Simulation summary

Calculations on SnPb₂I₆ (No. 164) with LDA yield an electron effective mass of 0.31 electron masses.

Calculations on FeMn₅Si₂ (No. 38) with PBEsol (remark: doubtful: it relaxed to a cell whose proportions differ from the given one's by over 8%) yield a volume of 10.9 Å³ per atom.